Q: What does LDA give for MnP-type PdGe in Pnma, #62?
A: The electronic density of states near the Fermi level (within about 0.4 eV) is 0.283 states/eV per atom.